DFT results

| crystal | system | method | remark | ⁷¹Ga C_Q [MHz] | ηQ |
|---|---|---|---|---|---|
| low-density a-InGaZnO₄ model with ρ = 5.24 g·cm⁻³ | Ga atom (bonded to 4 O; 3.76 Å from the defect) at interstitial H (charge -1; as H on metal; nearest metals In at 1.8 Å, In at 1.9 Å, Zn at 2.8 Å, Zn at 3.0 Å and Zn at 3.3 Å) | r²SCAN | such values missed their lab check; a learned potential made the glass; usually not the lowest form at this charge; includes a lasting rearrangement of the glass | 17.1 | 0.56 |